Simulation summary

r²SCAN run on m-HfO2, interstitial C atom (C(i)), zero net charge (remark: its structure depends on the supercell's size) finished: d(C–O) to the closest O atom = 1.38 Å, C–O stretching force constant for the nearest O atom = 20.9 eV/Å², separation of carbon from its 2nd nearest neighbouring oxygen atom = 2.14 Å, radial C–O force constant kr (2nd closest neighbouring O atom) = -0.3 eV/Å², d(C–O) for the 3rd nearest O atom = 2.16 Å, spring constant for stretching between carbon and the 3rd closest oxygen atom = -0.2 eV/Å²